Calculated properties

Compound & Space group & Case & Method & Remark & Result \\
\hline
a-In-Zn-O (cation ratio In:Zn = 5:1) & - & O atom (bonded to 3 In and 1 Zn; 3.65 Å from the defect) at interstitial H (charge -1; as H on metal; nearest metals In at 1.8 Å, In at 1.9 Å, In at 2.1 Å, Zn at 3.1 Å and In at 3.4 Å) & r²SCAN & such values missed their lab check; a learned potential made the glass; the structure isn't a minimum in HSE06; usually not the lowest form at this charge & C_Q(¹⁷O) 3.25 MHz; EFG asymmetry parameter η 0.15 \\
Ti diffusion along the Σ5 (210)[001] symmetric tilt grain boundary in fcc Rh & - & - & GGA-PBEsol & the same calculation in r2SCAN missed its lab check & relative energy of substitutional Ti, referenced to the most stable Ti state there 0.00 eV; energy of the Ti_Rh–V_Rh pair relative to the most stable Ti state there 1.02 eV; ΔE$_{int}$ for Ti (interstitial or interstitialcy, relative to the most stable Ti state there) 1.09 eV \\
conversion of surface-bound O$_3$ to surface-bound O$_2$ and one O adatom on Ir(111) with acac preadsorbed at an areal density of 1.9 nm⁻² & - & 1.61 nm² cell, acac: acetylacetonate & harmonic transition-state theory on r2SCAN+rVV10//rev-vdW-DF2 & the same calculation in rev-vdW-DF2 missed its lab check on clean surfaces' barriers; an adsorbed state may be short-lived; it may split as it lands; no saddle was found on the path & log10 k$_{fwd}$ (s⁻¹) at 200 °C 13.0; log10 k$_{fwd}$ (s⁻¹) at 300 °C 13.1; log10 k$_{fwd}$ (s⁻¹) at 400 °C 13.1 \\
VSi2 & P6222 & interstitial S, under 1 bar each of H2S and H2, if no compound forms & r2SCAN+rVV10 on rescaled r2SCAN geometries & not checked against measurements & log₁₀ solubility of S (S/host atomic ratio) at 100 °C -76.0; log₁₀ solubility of S (S/host atomic ratio) at 400 °C -43.5; log₁₀ solubility of S (S/host atomic ratio) at 800 °C -28.4 \\
exchange reaction RuF5(g) + GeH4(g) → RuHF4(g) + GeH3F(g) & - & - & PW6B95-D3(BJ)//ωB97X-D3(BJ) & not checked against measurements & enthalpy of reaction at 298 K -140.7 kJ/mol \\
adsorbed AlH$_2$(CH$_3$) on the Al-terminated ZrAl$_3$(110) slab in the D0₂₃ structure & - & - & rev-vdW-DF2 & - & shortest bond from adsorbate Al to surface Al 2.65 Å; d$_{min}$(Al–Zr), adsorbate Al to surface Zr 2.94 Å; d$_{min}$(H–Al), adsorbate H to surface Al 1.74 Å; intra-adsorbate Al–C bond length 1.97 Å; intra-adsorbate C–H bond length 1.10 Å; intra-adsorbate Al–H bond length 1.81 Å \\
interstitial carbon near the 4H-SiC(0001)/Al$_2$O$_3$ interface & - & 2.8 Å into the amorphous Al2O3 from interface 1, the Si face, (0001), of 4H-SiC against Al2O3, bonded to 1 Al + 2 O at charge +2, bonded to 2 Al + 1 H + 1 O at charge -2 & HSE & one site in one model; the glass itself may hold the carrier; its rebonding leaves an atom further out short of a bond; the defect moves or rebonds away from this site; this method missed its lab check & ε$_{vert}$(-1 → -2) − E$_{VBM}$ of 4H-SiC 3.30 eV; E$_{relax}$ after vertical transition (-1 → -2) 0.64 eV; 1D configuration coordinate offset ΔQ, charge states -1/-2 2.1 amu^½ Å \\
amorphous In-Ga-Zn oxide (In:Ga:Zn = 2:1:3) & - & O atom (bonded to 1 In and 3 Zn; 3.35 Å from the defect) at an O vacancy (charge 0; the missing O was bonded to 1 In and 2 Zn; nearest metals Zn at 1.2 Å, In at 1.8 Å, Zn at 2.5 Å, Zn at 3.3 Å and Zn at 3.3 Å) & r²SCAN & such values missed their lab check; a learned potential made the glass & C_Q(¹⁷O) 2.58 MHz; EFG asymmetry parameter η 0.23 \\
clean GaN(10-10) surface & - & F atom (bonded to W; F-W 1.95 Å; one of 2 alike) of intact adsorbed WF6, coverage 1.01 per nm² & r2SCAN ΔSCF on r2SCAN+rVV10 geometries & its lab check passed, but had no case like this; partly dissociated, with a bond stretched by over 18%; less sure, as electrons probably drifted into a level that the hole pulls down & F 1s BE (vs. E$_{vac}$ of the adsorbate-free surface, one-point calibration to experiment) 689.78 eV \\
wurtzite ZnO & P6$_3$mc, no. 186 & $\mathrm{Pd_{Zn}}$ defect, charge +1, spin 3/2, about C3v symmetry, nucleus: Pd with 4 O at 2.03 to 2.06 Å, part of the defect and with the most spin & r2SCAN on HSE06 geometries & transition-metal guests' couplings missed their lab check; the orbital term is left out, and may be large & anisotropic hyperfine parameter b for ¹⁰⁵Pd (A∥ = a + 2b) 1.49 MHz \\
W(110) with 0.5 ML O in threefold hollows, (2×1) & - & band of the symmetric C-H stretch of CH3 bonded to Si (3 modes per cell) at the reacting site after the step SiMe3(NMe2) → SiMe3* + NMe2*, 1.1 nm² cell & rev-vdW-DF2 & the product may have lower forms & average length of the stretching bonds 1.103 Å \\
otherwise H-passivated 4H-SiC(000-1) & - & reaction C3H8(g) → CH(CH3)2* + H* (dissociative adsorption) at two neighbouring top atoms (bare C and bare C), 0.98 nm² cell & r2SCAN+rVV10 & the saddle covers only part of the step & change in activation energy on including ZPE, with the adsorbed state as the initial state -0.17 eV; zero-point correction to E$_{TS}$, with the separated reactants as the zero of energy -0.15 eV \\
amorphous phase of ZrSiO$_4$ & - & reaction Si-O + H2 → Si-H + H-O of one molecule with one Si-O bond, at one 1.67 Å bond picked as typical, with the attacked Si bonded to 4 O, and the leaving O to 1 Si and 2 Zr at angles of 126° and 129° to the bond & r2SCAN on r2SCAN+rVV10 geometries & not checked against measurements; a learned potential made the glass; the search is unsure in glasses with a metal & relative energy ΔE of the reactant complex (free gas + empty glass = 0) 0.23 eV \\
a-In-Zn-O (cation ratio In:Zn = 1:3) & - & O atom (bonded to 2 In and 2 Zn; 2.92 Å from the defect) at interstitial H (charge +1; as a hydroxyl; nearest metals Zn at 2.2 Å, Zn at 2.3 Å, Zn at 2.5 Å, Zn at 2.7 Å and Zn at 2.7 Å) & LAK on r2SCAN geometries & such values missed their lab check; a learned potential made the glass & C_Q(¹⁷O) 1.60 MHz \\
aqueous conversion of [Mn(C2O4)(OH)(H2O)3]⁻ (octahedral, sextet, ligand bound by 2 carboxyl O) to [Mn(C2O4)(OH)(H2O)]⁻ (tetrahedral, sextet, ligand bound by 2 carboxyl O) & - & balanced by liquid water; ligand, in any protonation state: oxalate & PBE0-D3(BJ)/SMD//B3LYP-D4 with no outer waters & not checked against measurements & standard free energy change ΔG° at 25 °C -1.1 kJ/mol \\
hafnium zirconium oxide (HfZrO$_4$) & Pc, no. 7 & $\mathrm{O_{i}}$-$\mathrm{W_{Hf}}$ associate, polar orthorhombic phase, Hf and Zr in alternate (001) planes, charge -1, spin 1/2, about C1 symmetry, nucleus: W with 7 O at 1.85 to 2.24 Å, part of the defect and with the most spin & DD-PBE0 on HSE06 geometries & - & atomic spin population (Voronoi partitioning) 0.758 electrons \\
adsorbate-free β-Ga$_2$O$_3$(010) & - & surface O atom (bonded to 2 Ga, and to Ga of the adsorbate; level with the adsorbate-free surface's top heavy atom) beside reacted GaMe3 (split into C2H6Ga (on O) and CH3 (on Ga)), coverage 0.73 per nm² & r2SCAN on r2SCAN+rVV10 geometries & the surface is metastable, as it has a lower form; other products may be lower & ground-state partial charge on O from Bader analysis -1.30 e; Bader charge on O in the core-hole state, including the charge of the hole -0.79 e \\
near-interface Ge dangling bond (back-bonds to 2 Ge, 1 O) with its Ge replaced by Sb, HfO$_2$ on Ge(001) & - & 0.3 Å into the Ge from interface 2, the lower (001) face of Ge against HfO2 & HSE & one site in one model & net spin polarization N↑ − N↓ in charge state 0 0.00 Bohr magnetons; shortest bond length of the Sb atom, to O, charge state 0 2.100 Å; IAO-based partial atomic charge on Sb at total charge 0 0.78 e \\
otherwise H-covered Si(110) & - & band of the bend of SiH bonded to three Si (the lower in wavenumber of 2 such; 2 modes per cell) at the reacting site after the step Ge2H6(g) → GeH3* + GeH3* (at two bonded surface atoms (bare Si and bare Ge)), 1.3 nm² cell & r2SCAN+rVV10 & the product may have lower forms & harmonic vibrational frequency (intensity-weighted average) 613 cm^-1; harmonic frequency with H replaced by D 462 cm^-1 \\
theta-Al2O3 & C2/m & Si on Al's site, charge 0, spin 1/2, on the Al site with 4 O at a mean 1.77 Å, about C1 symmetry, nucleus: Al with 4 O at 1.77 to 1.83 Å, 2.56 Å from the atom with the most spin & DD-PBE0 on HSE06 geometries & this charge is never the stable one; the isotropic part lacks core polarization & isotropic hyperfine parameter a for ²⁷Al 141 MHz; ²⁷Al dipolar hyperfine coupling b (A$_∥$ = a$_{iso}$ + 2b) 15.4 MHz \\
hydroxylated hexagonal La$_2$O$_3$(0001) (10.0 OH/nm²) & - & Cl atom (in Cl2HSi; bonded to Si; accepting an H bond from O; one of 2 alike) of reacted SiHCl3 (split into Cl2HSi (on O) and Cl (on La)), coverage 0.83 per nm² & HSE06 ΔSCF on r2SCAN+rVV10 geometries & not checked against measurements; one of several forms of this termination; the surface is metastable, as it has a lower form; other products may be lower; a little less sure, as it converged slowly & E$_B$(Cl 2p3/2) − E$_B$(Cl 2p3/2, Cl bonded to Si in SiHCl$_3$ gas) -2.58 eV \\
ferroelectric orthorhombic ZrO$_2$ (space group Pca21) with 1.56% of the anion sites occupied by N and 1.56% by H & - & stress-free, Zr32O62NH cell, uniform polarization reversal with the polar and spacer layers swapping roles & GGA-PBEsol & not checked against measurements & polarization reversal barrier 47.8 meV per formula unit; E$_{reversed}$ − E$_{initial}$ (dopants fixed in place) 17.5 meV per formula unit; c-axis spontaneous polarization, half the polarization change on switching 54.0 μC/cm² \\
beta-Si$_3$N$_4$ & - & $\mathrm{C_{Si}}$-$\mathrm{C_{Si}}$ associate, net spin 0 μB at charge 0 and 1 μB at charge -1, in a metastable form at charge -1 & HSE & one charge is never the lowest (negative U); the pair isn't bound at some charges; such barriers missed their lab check, and real ones can be far lower & classical activation energy for electron capture at charge 0, from the CC diagram 0.93 eV; Marcus barrier for conduction-band electron capture by the 0 charge state 0.29 eV; hole capture barrier E$_b$ (classical, CCD, initial charge state q = -1) 1.40 eV; ΔE$_b$ for h⁺ capture (Marcus), initial charge state -1 2.20 eV \\
the gas-phase protolysis Al(CH3CH(CH3)O)(CH3)Cl + HCl → Al(CH3CH(CH3)O)Cl2 + CH4 & - & - & r2SCAN-D4//ωB97X-D3(BJ) & the same calculation in ωB97M-V missed its lab check on activation energies & ΔH‡ (298 K, singlet path, vs. separated reactants) -4.0 kJ/mol \\
amorphous Si$_{40}$C$_{44}$H$_{60}$ (SiC:H, [H] = 42 at.%) & - & reaction Si-H + CH3OH → Si-OCH3 + H2 of one molecule with one Si-H bond, at one 1.49 Å bond picked for a low transition state, with the attacked Si bonded to 1 H and 3 C, and the leaving H to 1 Si & r2SCAN+rVV10 & this method missed its lab check on reaction energies; the glass is a bond-switching model & E$_{products}$ − E$_{reactants}$ (free molecule and empty glass as reactants, byproduct removed to the gas phase) -0.96 eV \\
a-Ga-Zn-O (cation ratio Ga:Zn = 5:1) & - & O atom (neighbours Ga at 1.78 Å (which has 4 O), Ga at 1.82 Å (4 O); 2.51 Å from the defect) at an O vacancy with two H 3.8 and 4.0 Å away (charge +1; as unbonded H and H on metal; the missing O was bonded to 3 Ga; the metals nearest to the vacant site are Ga at 1.7 Å, Ga at 2.1 Å, Ga at 2.5 Å, Ga at 3.0 Å and Ga at 3.4 Å) & LAK on r2SCAN geometries & a learned potential made the glass; this form is never the stable one in HSE06 & local s spin magnetization inside the PAW sphere 0.002 electrons; p-projected spin density integrated over the atomic PAW sphere 0.070 electrons \\
an extra Ni atom in silicon-rich hydrogenated amorphous silicon nitride (SiN:H) with 13% H & - & charge 0, mean over cells & PBEsol on r2SCAN geometries & not checked against measurements; the glass is a bond-switching model & overall barrier to travel 10 Å from the most stable position 2.18 eV \\
hydroxylated (-111) facet of m-HfO$_2$ bearing 2.3 terminal and 2.3 bridging OH groups plus 2.3 adsorbed H$_2$O per nm² & - & C atom (in C12H33HfN4; bonded to 3 H and N; C-N 1.46 Å; one of 3 alike) of reacted Hf(NEtMe)4 (turned into C12H33HfN4 (with H from the slab, on Hf and O)), coverage 0.76 per nm² & r2SCAN ΔSCF on r2SCAN+rVV10 geometries & its lab check passed, but had no case like this; other products may be lower & C 1s BE (vs. E$_{vac}$ of the adsorbate-free surface, one-point calibration to experiment) 290.18 eV \\
the aqueous reaction HF + In(OH)2(NHInCl2(H2O))(H2O) → In(OH)2(NH2)(H2O) + InFCl2(H2O) & - & undissociated molecules at 1 mol/L in pure water, no explicit solvent & LC-ωPBE-D3(BJ)/SMD//B3LYP-D4 & checked against only a few measurements; the continuum hydrates HF too weakly & Δ$_r$G(25 °C) -24.2 kJ/mol \\
Ti & P6$_3$/mmc, no. 194 & freestanding NW (wire axis ∥ [0001], D = 1.07 nm), 24 atoms per repeat & RPBE on rescaled r2SCAN geometries & this method missed its lab check on elements' work functions & Φ 3.24 eV \\
an antiparallel bilayer of GaSe-type AlSe on GaSe in AbbA BaaB stacking & - & sites lettered from the bottom, anions in capitals, strained to a common lattice & DFT-LDA & not checked against measurements & E$_{VBM}$ − E$_{vac}$ (top side) -5.681 eV; CB edge position vs. top vacuum level -4.167 eV \\
gas-phase insertion Pt(CH3)3Cp + SiF2 → Pt(SiF2CH3)(CH3)2Cp & - & - & PBE0-D3(BJ)//ωB97X-D3(BJ) & the same calculation in ωB97M-V missed its lab check on transition metals' reaction enthalpies & enthalpy of reaction at 298 K -297.6 kJ/mol \\